- Be2Zn2TeS3 [Cm]: mTASK (remark: doubtful) me* 0.39 m0
- InGaP2 [Cmmm]: GGA-PBEsol incompressibility 68 GPa
- tetragonal intermetallic HfNbRh6 [P4/mmm], neutral missing Rh atom (site 2 of 2), 32-atom cell, from the pure elements: HSE (remark: doubtful: it includes the strain energy of another functional's geometry) E_form 3.3 eV
- Zr5Te4 [I4/m], (101) surface, 7.2 Å film: r²SCAN calculated energy gap 0.0 eV